First-principles data

[r²SCAN] Ta4C3 (tantalum carbide) (Pm-3m), (100) face: surface energy σ = 1.88 J/m2
[r²SCAN] (010)-oriented intermetallic YPd3Ag2Hg surface (Cmmm): surface energy σ = 0.85 J/m2
[r2SCAN+rVV10] Be4Te3Se (I-42m): net magnetization = 0.00 μB per atom
[r²SCAN] Os3Ir2B (osmium iridium boride) (P-6m2): density = 20.72 g cm⁻³, energy relative to the most stable decomposition products = 51 meV per atom, atomization energy per atom = 7.47 eV per atom, DOS at the Fermi level = 0.55 per eV per atom
[r²SCAN] Ti8O15 (titanium oxide) (C2/m): density = 3.93 g cm⁻³, energy relative to the most stable decomposition products = 78 meV per atom, atomization energy per atom = 6.70 eV per atom, DOS at the Fermi level = 0.20 per eV per atom
[GGA-PBEsol] Mg11Hf11TiAgB48 (P6/mmm): net magnetization = 0.00 μB per atom
[GGA-PBEsol] CaNbO3 (Pnma): shear elastic modulus = 79 GPa, elastic modulus = 207 GPa
[GGA-PBEsol] Zr7Pb3C4H4 (P-3m1): density = 8.17 g cm⁻³, energy relative to the most stable decomposition products = 30 meV per atom, DOS at the Fermi level = 0.27 per eV per atom